First-principles data

formula & space group & case & observed & functional & remark & effective mass of electrons [m_0] \\
\hline
K2NiF4-type dicalcium germanate & - & under biaxial strain of +0.75% in the (100) plane & - & PBEsol+D3 & - & 0.41 \\
InAl$_{2}$P$_{2}$As & P3m1 & lattice parameters set to GaAl$_{2}$P$_{2}$As values & - & r2SCAN & - & 0.38 \\
Cu$_{2}$CdSiSe$_{2}$Te$_{2}$ & C2 & ε_[001] = -1%, uniaxial & - & r2SCAN & - & 0.10 \\
K$_{2}$PdTe$_{2}$ & Cmc2$_{1}$ & - & - & PBEsol & - & 0.47 \\
Cs$_{3}$MoO$_{3}$H$_{3}$ & R3 & - & - & r2SCAN & - & 1.17 \\
zinc-blende cadmium(II) sulfide & - & strained +1.5% in shear between [110] and [001] & unstrained CdS (wurtzite, P63mc): electron mass 0.21 m_e (300 K) & PBEsol & - & 0.11 \\
C2N2O6S2 & C2/c & - & - & r2SCAN+D3(BJ) & doubtful & 4.39 \\
C$_{10}$H$_{22}$Cl$_{4}$Se$_{2}$Sn & C2/c & at 0.5 GPa & - & r2SCAN+D3(BJ) & doubtful & 5.52 \\
ordered Ge$_{1.5}$Si$_{1.5}$N$_{4}$ & C2 & - & - & r2SCAN & - & 0.37 \\
Ba$_{4}$As$_{2}$S & Fd$\bar{3}$m & - & - & r2SCAN & - & 0.42 \\
ordered Mg$_{0.125}$Zn$_{0.875}$O & P3m1 & - & - & LDA & - & 0.19 \\
MgZrTe$_{2}$ & P6$_{3}$/mmc & - & - & WC & doubtful & 0.64 \\
CaMg$_{5}$As$_{4}$ & P$\bar{3}$m1 & biaxially strained by +2% in the (0001) plane, cell otherwise fixed & - & LMBJ & - & 0.43 \\
Sc2In2P3F3 & C2 & -3% uniaxial strain along [010] & - & r2SCAN & - & 0.28 \\
CaF2 & Pnma & - & - & LDA & - & 0.74 \\
ordered Sr$_{5}$N$_{2}$Se$_{0.5}$S$_{1.5}$ & P1 & under biaxial strain of -3% in the (010) plane & - & MS0 & - & 0.34 \\
LiHfCoGe & F$\bar{4}$3m & - & - & r2SCAN & - & 1.16 \\
TlC$_{4}$O$_{2}$F$_{2}$ & P$\bar{1}$ & ε_[010] = -1.5%, uniaxial & - & PBEsol & - & 1.33 \\
Mg2Hg3ZnS6 & P3m1 & at 1 GPa & - & EV93 & - & 0.17 \\
C12H12CrO6 & R3 & - & - & rVV10 & doubtful: the result may have an error that comes from the set-up or the analysis & 4.62 \\
perovskite magnesium metagermanate & Pnma & - & - & rev-vdW-DF2 & - & 0.38 \\
GeF$_{4}$ (germanium(IV) fluoride) & C2/c & biaxially strained by +3% in the (010) plane, cell otherwise fixed & - & rVV10 & - & 0.74 \\
Ba$_{2}$SeH$_{2}$ & I4/mmm & ε_[100] = +1.6%, uniaxial & - & WC & - & 0.43 \\
rhombohedral lanthanum aluminum oxide & R$\bar{3}$c & - & - & PBEsol & - & 0.79 \\
CaLa$_{2}$O$_{4}$ & Fd$\bar{3}$m & - & - & r2SCAN & - & 0.89 \\
NaInHfF$_{6}$ & P312 & biaxially strained by +3% in the (10$\bar{1}$0) plane, cell otherwise fixed & - & r2SCAN & - & 0.76 \\
MgPb$_{3}$S$_{4}$ & C2/m & biaxially strained by +2% in the (001) plane, cell otherwise fixed & - & AK13 & - & 0.42 \\
Ba$_{2}$HfSnS$_{6}$ & Pmn2$_{1}$ & - & - & r2SCAN & - & 0.39 \\
CsAlAsH & P3m1 & +1.6% biaxial strain in the (0001) plane & - & HSE06 & - & 0.18 \\
C$_{6}$H$_{12}$O$_{6}$Re$_{2}$S$_{2}$ & P$\bar{1}$ & at 4 GPa & - & HSE06 & doubtful & 2.21 \\
Ba$_{4}$N$_{2}$HCl & R$\bar{3}$m & - & - & MGGAC & - & 0.76 \\
ordered MgMn$_{2}$Se$_{2}$Te$_{0.5}$S$_{0.5}$ & Cm & - & - & HSE06 & doubtful & 0.89 \\